Computed values

* gaseous BMe(OMe), name: methoxo(methyl)boron: ωB97M-V//ωB97X-D3(BJ) root-mean-square radius of the orbital emptied by vertical ionization 1.5 Å